HSE06 on r2SCAN+rVV10 geometries gives Zn-doped polar orthorhombic Hf0.5Zr0.5O2 (Pca2₁) with Zn on 3.12% of cation sites and charge-compensating vacancies on 1.56% of O sites ((111) layer, 0% biaxial strain, one quasi-random Zr16Hf15ZnO63 structure, lowest polarization-inversion path found with no constraint on the path, 32 formula units) a theoretical E_gap (at the transition state) of 5.53 eV.
r2SCAN+rVV10 predicts that a free-standing (110) film of 6 cation layers cut from tetragonal (P42/nmc) Hf0.5Zr0.5O2 (indexed on a 3.6 × 3.6 × 5.2 Å cell, Hf and Zr in alternate planes, with 1 × (O replaced by NH) on each face per 26 Å² cell) (remark: not checked against measurements; the bare film is only metastable; it may have no barrier to the lower form; only metastable) has a ΔE per O → NH substitution vs. the bare slab (NH3 in, H2O out, negative if favorable) of 0.880 eV.
PBEsol ΔSCF on r2SCAN+rVV10 geometries gives a W atom (in C8H19N2OW; bonded to 2 N and O, and to 2 O of the surface) of the adsorbed product of the step O-W(NtBu)2(NMe2)* + H2O → O-W(NtBu)2(OH)* + HNMe2 (earlier: W(NtBu)2(NMe2)2 binds at O-H and loses NMe2 as HNMe2) on hydroxylated monoclinic HfO2(-111), with 2.3 terminal OH and 2.3 bridging OH per nm² (coverage 0.76 per nm²) (remark: not checked against measurements; the product may have lower forms; less sure for a transition metal in a compound) a core-level W 4f7/2 binding-energy shift (relative to W bonded to 4 N in gaseous W(NtBu)2(NMe2)2) of 0.92 eV.
transition-state theory on rev-vdW-DF2//r2SCAN+rVV10 predicts that the etch step (*N)Si(OH)3 + H2O(g) + H2O(g) → *NH + H2O(g) + Si(OH)4(g) (H2O breaking the last Si-N back bond, with a second H2O as the proton's relay; once the site has reacted with 2 H2O) on amorphous Si3N4 functionalized with NH2 (4.3/nm²) and NH (4.3/nm²) (scission of the 1.71 Å bond at the Si with starting bonds Si-O 1.63, 1.64, 1.64 Å and Si-N 1.71 Å, in-plane cell area 1.16 nm²) (remark: r2SCAN+rVV10 missed its lab check on barriers; its edge-sharing tetrahedra may be unusually reactive; one patch of a glass that a learned potential made; one site of one small amorphous model; the surface is metastable, as it has a lower form) has a log10 k (k in s⁻¹, reaction from the adsorbed state, 25 °C) of -14.6, a log10 k (k in s⁻¹, reaction from the adsorbed state, 250 °C) of -3.6 and a log10 k (k in s⁻¹, reaction from the adsorbed state, 600 °C) of 2.2.
RPBE + transition-state theory with a kT/h prefactor predicts that near-interface trivalent silicon (two N back bonds, one O back bond), Si4O5N2 on Si(001) (1.9 Å into the amorphous Si4O5N2 from interface 1, total charge 0, reaction: Si-F + H2O → Si-OH + HF) (remark: one path at one site in one model; not checked against measurements) has a log10 of the ZPE-corrected forward rate constant in s⁻¹ at 125 °C of -12.5, a log10 of the ZPE-corrected forward rate constant in s⁻¹ at 400 °C of -1.9, a log10 k_−1 (k_−1 in s⁻¹, reverse step, ZPE-corrected) at 125 °C of -9.5 and a log10 k_−1 (k_−1 in s⁻¹, reverse step, ZPE-corrected) at 400 °C of -0.1.
rev-vdW-DF2//r2SCAN+rVV10 gives the reaction OH* + MeSO3H → O3SMe* + H2O (surface group's replacement) on OH-terminated anatase TiO2(001) with 4.7 terminal OH groups per nm² (1.28 nm² supercell) (remark: not checked against measurements; a higher saddle may lie on the way; the saddle covers only a later part of the step) an Ea from the start of the path of 0.20 eV, a TS energy vs. separated reactants of -0.95 eV and an overall energy barrier including desorption (largest rise from any state to a later one) of 0.78 eV.
r2SCAN predicts that B substituting for Si at the Σ3 (111)[1-10] symmetric tilt grain boundary in diamond-cubic Si (substituting on the most compressed Si site, charge 0, one solute atom per 1.16 nm²) (remark: not checked against measurements; a carrier is delocalized, so it depends on the cell's size) has a dopant or impurity segregation energy, bulk Si substitutional site as zero (negative if trapped) of 0.00 eV.
PBEsol on rescaled r2SCAN geometries (VASP) predicts that substitutional Be on the Al site at the (111) intrinsic stacking fault in AlN (aluminum nitride) (space group #216) (net charge -1 e) (remark: not checked against measurements; uncertain by about 0.02 eV from the potential step across the fault) has a dopant segregation energy at the site closest to the fault plane, taken from the side of the polar fault with the lower dopant energy, negative values meaning segregation is favored of 0.233 eV and a dopant segregation energy at the most favorable site near the fault, taken from the side of the polar fault with the lower dopant energy, negative values meaning segregation is favored of 0.007 eV.